c-C(CH2CH3)CH(O)CHCHCHCH/Ru(10-15) was studied in r2SCAN+rVV10//rev-vdW-DF2 (remark: the same calculation in rev-vdW-DF2 missed its lab check), where its formation energy relative to CH4(g), H2O(g) and H2(g) equals 6.11 eV.
Br-precovered Mo(110) (6.2 Br per nm²) with adsorbed BH2 (in-plane cell area 1.12 nm²) was studied in optB88-vdW//rev-vdW-DF2 (remark: the same calculation in rev-vdW-DF2 missed its lab check on clean surfaces), where its E_form using BH3 gas and H2 gas as references equals -1.82 eV and its ΔΔE_ads vs. clean surface (positive = weaker binding) equals 0.48 eV.